| crystal | system | method | remark | result |
|---|---|---|---|---|
| amorphous gallium-zinc oxide (2:1 Ga:Zn) | Ga atom (with a share of the trapped electrons; neighbours O at 1.87, 1.91 and 2.01 Å; nearest metal Ga at 2.43 Å; 1.79 Å from the defect) at an O vacancy (charge 0; the missing O was bonded to 2 Ga and 2 Zn; nearest metals Ga at 1.6 Å, Ga at 1.8 Å, Zn at 2.5 Å, Zn at 2.6 Å and Zn at 2.8 Å) | HSE06 on r2SCAN geometries | such values missed their lab check; a learned potential made the glass | quadrupole coupling C_Q of ⁷¹Ga -30.0 MHz; field-gradient asymmetry η 0.60 |
| amorphous Ga-Zn oxide (Ga:Zn = 5:1) | Ga atom (bonded to 4 O; 3.94 Å from the defect) at interstitial H (charge -1; as H on metal; nearest metals Zn at 1.7 Å, Ga at 1.7 Å, Zn at 2.5 Å, Ga at 2.9 Å and Ga at 3.1 Å) | HSE06 on r2SCAN geometries | such values missed their lab check; a learned potential made the glass; usually not the lowest form at this charge | quadrupole coupling C_Q of ⁷¹Ga -17.8 MHz |
| amorphous indium-gallium oxide (1:5 In:Ga) | Ga atom (bonded to 4 O; 3.49 Å from the defect) at interstitial H (charge -1; as a hydroxyl; nearest metals Ga at 2.4 Å, In at 2.6 Å, Ga at 2.6 Å, Ga at 2.9 Å and In at 3.2 Å) | LAK on r2SCAN geometries | such values missed their lab check; a learned potential made the glass; metals trap two of the electrons, and in HSE06 such forms are almost never as stable as charge +1; includes a lasting rearrangement of the glass; the sign means little, as η is near 1 | quadrupole coupling C_Q of ⁷¹Ga 11.9 MHz |
| Ga2O3 with an amorphous structure | Ga atom (bonded to 4 O at 1.82 to 1.86 Å) (the higher in coupling of 2 such), defect-free, quenched sample 6 | LAK on r2SCAN geometries | such values missed their lab check; a learned potential made the glass | quadrupole coupling C_Q of ⁷¹Ga -10.0 MHz |
| amorphous gallium-zinc oxide (1:1 Ga:Zn) | Ga atom (bonded to 4 O; 2.72 Å from the defect) at interstitial H (charge -1; as H on metal; nearest metals Ga at 1.5 Å, Zn at 2.1 Å, Ga at 2.7 Å, Zn at 2.9 Å and Ga at 3.1 Å) | DFT (r2SCAN) | such values missed their lab check; a learned potential made the glass; usually not the lowest form at this charge; includes a lasting rearrangement of the glass; the sign means little, as η is near 1 | quadrupole coupling C_Q of ⁷¹Ga -11.5 MHz; field-gradient asymmetry η 0.93 |
| amorphous In-Ga oxide (In:Ga = 1:2) | Ga atom (bonded to 4 O; to 5 O without the defect; 2.49 Å from the defect) at an O vacancy holding one H (charge +1; as H on metal; the missing O was bonded to 2 In and 2 Ga; nearest metals Ga at 1.9 Å, In at 2.1 Å, In at 2.3 Å, Ga at 2.5 Å and Ga at 3.7 Å) | LAK on r2SCAN geometries | such values missed their lab check; a learned potential made the glass; the structure isn't a minimum in HSE06 | quadrupole coupling C_Q of ⁷¹Ga 24.4 MHz |
| amorphous phase of In-Ga-Zn-O with 1:4:1 cation stoichiometry | Ga atom (bonded to 5 O at 1.83 to 2.17 Å) (the lower in coupling of 2 such), defect-free, quenched sample 7 | r2SCAN with semicore states | such values missed their lab check; a learned potential made the glass | quadrupole coupling C_Q of ⁷¹Ga 18.6 MHz |